DFT results

compound & space group & method & remark & calculated band gap [eV] \\
\hline
TiTa2Nb2 & C2/m & r2SCAN & - & 0.0 \\
orthorhombic DyPdGe & Imm2 & r2SCAN & 4f levels left out & 0.0 \\
CoPdGe2 & Pmc21 & r2SCAN & - & 0.0 \\
rhombohedral Rb$_{2}$CdGeBr$_{6}$ & R-3 & HSE06 & - & 2.2 \\
orthorhombic Ba$_{2}$AgGe$_{3}$ & Fddd & r2SCAN & - & 0.0 \\
orthorhombic Tb$_{3}$Tl$_{5}$ & Cmcm & r2SCAN & 4f levels left out & 0.0 \\
Ba5Sr3Ir2 & Ibam & r2SCAN & - & 0.0 \\
orthorhombic Y$_{2}$Cu$_{3}$In & Fmmm & r2SCAN & - & 0.0 \\
Rb2ReF7 & C2/c & HSE06 & - & 3.6 \\
hexagonal LaY$_{3}$Se$_{4}$ & P6$_{3}$/mmc & HSE06 & - & 0.0 \\
KRhPbH6 & F-43m & r2SCAN & - & 2.2 \\
cubic Rb$_{2}$FeNpO$_{6}$ & Fm-3m & HSE06 & - & 2.4 \\
rhombohedral LiYSeS & R3m & HSE06 & - & 2.7 \\
orthorhombic K$_{3}$Na$_{2}$SnBi$_{3}$ & Ibca & HSE06 & - & 0.5 \\
monoclinic C$_{7}$H$_{13}$N$_{3}$O$_{3}$ & P2$_{1}$ & HSE06 & - & 6.3 \\
FrAgNpSe3 & Cmcm & r2SCAN+rVV10 & - & 1.0 \\